Simulation summary

| Formula | System | Theory | Remark | Energy barrier for the surface reaction from the adsorbed initial state [eV] |
|---|---|---|---|---|
| the reaction MoCl* → Mo* + Cl* on Mo(321) precovered with 7.2 Cl per nm² | 1.11 nm² cell | rev-vdW-DF2 | this method missed its lab check on clean surfaces' barriers; the layer rearranges into a higher form than its reference, and a lower one may exist; an adsorbed state may be short-lived; the barrier may be far too high, as the path may not begin at the reactant's lowest pose; the saddle has no imaginary mode on a rigid slab | 0.96 |
| cyclo[C(CC)CCC(CH)CHCH]* → cyclo[C(C)CCC(CC)CHCH]* + H* on Ru(10-15) | - | RPBE//rev-vdW-DF2 | - | 0.90 |
| the reaction RhI* → Rh* + I* on Rh(111) | - | RPBE//rev-vdW-DF2 | - | 0.19 |